DFT results

* osmium monosilicide (Pm$\bar{3}$m, No. 221), unsupported Ø 1.15 nm nanowire with [100] axial orientation, made, 24 atoms per unit cell, composition Os$_{12}$Si$_{12}$, T = 300 K, transport along the wire axis: PBEsol on rescaled r²SCAN geometries (remark: not checked against measurements; run without spin, though it may be magnetic) ballistic quantum conductance at ΔE$_F$ = -0.2 eV 10.0 G₀, ballistic quantum conductance at ΔE$_F$ = -0.1 eV 10.2 G₀, ballistic quantum conductance at ΔE$_F$ = +0.1 eV 11.7 G₀, ballistic quantum conductance at ΔE$_F$ = +0.2 eV 11.3 G₀